{"compound": "Bi2NiZr4", "space_group": "I4/mcm", "method": "LDA", "remark": "doubtful: it includes the strain energy of another functional's geometry", "ΔHf [eV per atom]": -0.42}
{"compound": "MnSrF6", "space_group": "R-3m", "method": "PBEsol", "ΔHf [eV per atom]": -3.01}
{"compound": "In2ScYN4", "space_group": "C2/m", "method": "PET-OMAD-S (machine-learned potential)", "ΔHf [eV per atom]": -0.89}
{"compound": "Ag3CuCs4O4", "space_group": "Fmm2", "method": "r2SCAN", "ΔHf [eV per atom]": -0.92}
{"compound": "stillwellite-type SrBPO5", "space_group": "P3221", "method": "HSE06", "ΔHf [eV per atom]": -2.86}
{"compound": "ReWS4", "space_group": "Cm", "system": "free-standing 2D crystal, 1-layer slab", "method": "MS-PBEl", "remark": "doubtful: it includes the strain energy of another functional's geometry", "ΔHf [eV per atom]": -0.43}
{"compound": "Ga2In2MgBa", "space_group": "P-3m1", "method": "TPSS", "remark": "doubtful: it includes the strain energy of another functional's geometry", "ΔHf [eV per atom]": -0.31}
{"compound": "TiLi2F6", "space_group": "P-31m", "method": "PBEsol", "ΔHf [eV per atom]": -3.27}
{"compound": "RuCs2F2I4", "space_group": "I4/mmm", "method": "r2SCAN", "ΔHf [eV per atom]": -1.54}
{"compound": "V2Ga2O7", "space_group": "C2/m", "method": "r2SCAN+rVV10", "ΔHf [eV per atom]": -2.36}
{"compound": "ZrHf2Ba2O8", "space_group": "C2/m", "method": "MACE-MPA-0 (machine-learned potential)", "ΔHf [eV per atom]": -3.47}
{"compound": "In6Cu3Co", "space_group": "P3m1", "method": "PBEsol", "ΔHf [eV per atom]": 0.01}
{"compound": "AuGaSe2", "space_group": "Pna21", "method": "SevenNet-0+D3(BJ) (machine-learned potential)", "ΔHf [eV per atom]": -0.31}
{"compound": "PdNaKS2", "space_group": "Cmc2_1", "method": "r2SCAN-L", "remark": "doubtful: it includes the strain energy of another functional's geometry", "ΔHf [eV per atom]": -1.00}
{"compound": "PdPt5V4", "space_group": "P4/mmm", "method": "mBEEF", "ΔHf [eV per atom]": -0.65}
{"compound": "Pd4Fe", "space_group": "I4/m", "method": "MACE-MPA-0 (machine-learned potential)", "ΔHf [eV per atom]": -0.09}